Computed values

Pb6Cd2S3Se5 in Pm by PET-OMAD-S (machine-learned potential) => K0 55 GPa
SnSi2 (tin silicide) in Imma, strained +4.5% in shear between [100] and [001] by SevenNet-l3i5 (machine-learned potential) => energy difference ΔE with respect to the unstrained lattice 6.109 meV per atom, shear stress component 1.753 GPa